Computed values

Calculations on ordered AgBr0.5Cl0.5 in P-4m2 with HSE06+D3(BJ) (remark: doubtful: it includes the strain energy of another functional's geometry) yield an E_mix (ref. AgBr and AgCl, both F-43m) of 1.178 meV/atom.
Calculations on ordered AgBr0.25Cl0.75 in P-43m with PBE (remark: doubtful: it includes the strain energy of another functional's geometry) yield an E_mix (ref. AgBr and AgCl, both F-43m) of 1.325 meV/atom.